Calculated properties

We ran DFT-PBEsol on the I_Se defect (site 1 of 2) in Hf₅S₆Se₄ [C2/m] (on 1 of 12 sublattice sites) (remark: doubtful: it includes the strain energy of another functional's geometry) and found that its substitution energy E_sub is 0.17 eV.

When a (100)-oriented SrPd₂ZnAl surface [I4̄m2] (d_slab = 4.2 Å) is calculated with hybrid DFT (HSE06) (remark: doubtful: it includes the strain energy of another functional's geometry), the surface energy σ is 0.93 J m⁻².

When C substituting for N (6-fold site) in Ca3NbN3 [Cmcm] (1 in 12) is calculated with r2SCAN+rVV10 (remark: doubtful: the cells may be in different spin or electronic states, so their differences needn't come from the stated change), the calculated largest spacing between adjacent energy levels near the Fermi level is 0.589 eV.

We ran DFT (r2SCAN) on YNi₂In [P6₃/mmc] and found that its enthalpy of formation is -0.41 eV atom⁻¹.

When a neutral O vacancy in Sr2CuO2Cl2 [I4/mmm] (35-atom cell, from the pure elements) is calculated with MACE-MPA-0 (machine-learned potential), the ΔEf is 2.70 eV.

When AuZn₂Ga [P4/mmm] is calculated with DFT (r2SCAN), the calculated band gap is 0.00 eV.

When ZrNbMo₂Cr₄C₄ [I4mm] is calculated with DFT (r2SCAN), the enthalpy of formation is -0.16 eV atom⁻¹.

When the Mo_W⁰ defect in W₂MoReS₈ [Imm2] (supercell size: 24 atoms) is calculated with r2SCAN+rVV10 (remark: doubtful: the cell may not be fully relaxed), the largest host-atom relaxation distance is 0.013 Å.

We ran DFT-PBEsol on Pb substituting for Al (site 4 of 4) in MnAl5 [P21/m] (1 in 30) and found that its substitution energy E_sub is 1.11 eV.

We ran OFR2 on a neutral La-on-Pt antisite in LaPt [Cmcm] (24-atom cell) and found that its DOS near EF (about ±0.4 eV) is 0.781 states/eV per atom.

We ran r2SCAN+SOC on Hf₄VN₄ [I4/m] and found that its DOS near EF (about ±0.2 eV) is 0.345 states/eV per atom.

When the Ca_Na defect (12-fold site) in Na₂Ge₃P₃ [P1̄] (on 1 of 8 sublattice sites) is calculated with DFT-PBEsol, the substitution energy E_sub is -0.47 eV.

We ran DFT-PBEsol on Cs₂OsO₂Cl₄ [I4/mmm] and found that its calculated lowest direct bandgap is 1.548 eV.

We ran r2SCAN+SOC on a (100)-oriented CaLa₂Pt₂ surface [P4/mbm] (d_slab = 7.9 Å) (remark: doubtful: it includes the strain energy of another functional's geometry) and found that its surface energy σ is 0.80 J m⁻².

When the V_Os⁰ defect in HfOsAs [P31m] (27 atoms per supercell, pure elements as reference) is calculated with MACE-MPA-0 (machine-learned potential), the ΔEf is -0.04 eV.

We ran v2-sregTM on HfMnIr₂ [Fm3̄m] and found that its DOS near EF (about ±0.2 eV) is 0.272 states/eV per atom, its average vF is 4.100 10⁵ m/s, its near-EF spin polarization is 9.15 % and its largest local magnetic moment (spin contribution) is 3.896 μB.

When the (001) surface of Hf2Ta2C3 [C2/m] (5.3 Å film) is calculated with DFT-PBEsol, the surface energy σ is 2.76 J m⁻².

When a (100)-oriented Sc₅Al₃ surface [I4/mmm] (d_slab = 6.5 Å) is calculated with hybrid DFT (HSE06), the calculated band gap is 0.00 eV.

When a (101̄0)-oriented YNi₂Ge surface [P6₃/mmc] (d_slab = 10.5 Å) is calculated with MACE-MPA-0 (machine-learned potential), the surface energy σ is 1.72 J m⁻².

We ran hybrid DFT (HSE06) on a (101̄0)-oriented LaAu₂In surface [P6₃/mmc] (d_slab = 12.5 Å) and found that its DOS near EF (about ±0.2 eV) is 0.512 states/eV per atom.

When Mg4Pd6BiSb [C2/m] is calculated with MACE-MPA-0 (machine-learned potential), the transverse wave speed cT in a polycrystalline solid is 1.781 km/s and the Debye temperature from elastic constants is 230.8 K.

When the (001) surface of CsTlF2 [C2/m] (16.2 Å film) is calculated with MACE-MPA-0 (machine-learned potential), the surface energy σ is 0.18 J m⁻².

When the V_Zr⁰ defect (site 2 of 2) in Zr₂TiGeO₈ [Cmm2] (24 atoms per supercell, pure elements as reference) is calculated with DFT (r2SCAN), the ΔEf is 16.53 eV.

When Hf₄PtSe₆Te₄ [P3m1] is calculated with rVV10, the bulk modulus B is 33 GPa.

We ran hybrid DFT (HSE06) on the S_O defect (site 2 of 6) in MgScTaO₅ [Amm2] (on 1 of 30 sublattice sites) and found that its calculated largest spacing between adjacent energy levels near the Fermi level is 4.793 eV and its calculated energy separation between the highest filled and lowest empty states is 4.793 eV.

We ran r2SCAN+D3(BJ) on In₂Ga₂SSe₃ [Pm] and found that its lattice parameter a is 6.662 Å, its length of lattice vector b is 3.820 Å, its length of lattice vector c is 8.508 Å, its calculated density is 5.064 g/cm^3, its mean nearest-neighbour distance is 2.460 Å and its interaxial angle β in the conventional cell is 104.9 degrees.

We ran rMS-RPBEl on TiVGe [Pnma] (remark: doubtful: it includes the strain energy of another functional's geometry) and found that its enthalpy of formation is -0.63 eV atom⁻¹.

We ran LAK on Zn₃In₂Se₆ [R3] and found that its calculated largest spacing between adjacent energy levels near the Fermi level is 1.764 eV and its calculated energy separation between the highest filled and lowest empty states is 1.764 eV.

When the Ce_Mo defect (site 1 of 2) in MoN [P6₃/mmc] (on 1 of 16 sublattice sites) is calculated with DFT (r2SCAN), the lattice parameter a is 2.872 Å, the length of lattice vector c is 11.53 Å, the average distance from the dopant site to its 6 nearest neighbors is 2.364 Å and the ΔV/V (per-atom volumes) is 3.081 %.

When a (010)-oriented Ti₅V₃C₂N₂ surface [Cm] (d_slab = 10.2 Å) is calculated with r2SCAN+rVV10, the workfunction is 3.94 eV.

In experiments on NaO2Cl (C2/c), the formation enthalpy is -72.65 kcal/mol (298 K). When NaO₂Cl [C2/c] is calculated with DFT (LDA) (remark: doubtful: it includes the strain energy of another functional's geometry), the enthalpy of formation is -0.95 eV atom⁻¹.

We ran hybrid DFT (HSE06) on the (11-20) surface of SrCuAs [P63/mmc] (6.3 Å film) and found that its calculated lowest direct bandgap is 0.858 eV.